Calculated properties

According to rVV10, Ca$_{2}$OsAgO$_{6}$ (Fm$\bar{3}$m) has an enthalpy of formation of -1.59 eV per atom. At the PBEsol level, In4GaAs2Sb3 (R3m) shows an enthalpy of formation of -0.11 eV per atom. According to MACE-MPA-0 (machine-learned potential), NbAlSr$_{3}$O$_{7}$ (I4mm) has an enthalpy of formation of -3.02 eV per atom. At the r2SCAN level, AlScY$_{2}$N$_{4}$ (Cm) shows an enthalpy of formation of -1.69 eV per atom. At the PET-OMat-S (machine-learned potential) level, Y2GaAlP4 (Cm) shows an enthalpy of formation of -0.68 eV per atom. At the MACE-MPA-0 (machine-learned potential) level, beta-lutetium disilicate shows an enthalpy of formation of -3.46 eV per atom. According to vdW-DF-cx, Pt$_{2}$NbS$_{6}$ (C2/m) has an enthalpy of formation of -0.77 eV per atom. At the PBEsol level, Ta$_{2}$SiGe (Immm) (remark: doubtful: it includes the strain energy of another functional's geometry) shows an enthalpy of formation of -0.17 eV per atom. At the r²SCAN+rVV10 level, HfSiN2 (P4/mmm) shows an enthalpy of formation of -0.72 eV per atom. At the r2SCAN level, Lu2InGaSe6 (P-3m1) shows an enthalpy of formation of -1.04 eV per atom. According to PBE, Mn$_{5}$VAs$_{4}$ (Cmc2$_{1}$) has an enthalpy of formation of -0.18 eV per atom. According to RPBE, Sn$_{5}$C$_{4}$Ge (P3m1) (remark: doubtful: it includes the strain energy of another functional's geometry) has an enthalpy of formation of 0.76 eV per atom. At the MACE-MPA-0 (machine-learned potential) level, CoNiGeSi (Pm) shows an enthalpy of formation of -0.41 eV per atom. At the PBE level, lanthanum titanium trioxide (LaTiO$_{3}$) (P3m1) shows an enthalpy of formation of -2.89 eV per atom. At the PET-MAD-S 1.6 (machine-learned potential) level, SnGe5N8 (F-43m) shows an enthalpy of formation of -0.02 eV per atom. According to LDA, SnPtLa (F$\bar{4}$3m) (remark: doubtful: it includes the strain energy of another functional's geometry) has an enthalpy of formation of -0.91 eV per atom.